crystal & symmetry & system & functional & result \\
\hline
hexagonal barium vanadium sulfide & - & - & PBE & density of states within about 0.2 eV of the Fermi level 0.660 states/eV per atom; spin polarisation near the Fermi level 81.68 %; largest spin moment on one atom 0.777 μB \\
Ti2CN & Pmmn & - & PBEsol & theoretical band gap 0.00 eV \\
hexagonal WMoSe2Te2 & #187 & (0001) plane strained biaxially by -0.75% & HSE06 & theoretical smallest direct gap 0.992 eV \\
orthorhombic ZnSnO2 & #74 & - & rev-vdW-DF2 & lattice constant a 5.488 Å; lattice constant b 5.571 Å; lattice constant c 9.032 Å; density 5.198 g/cm³; mean distance to the nearest neighbour 2.073 Å \\